First-principles data

Mn2GeSe4 (space group Pnma), at 600 K
functional: DFT-r2SCAN
phonon thermal conductivity along the a axis: 0.69 W/(m K)
b-direction phonon thermal conductivity k_ph: 0.91 W/(m K)
lattice thermal conductivity κ_l in the c direction: 1.2 W/(m K)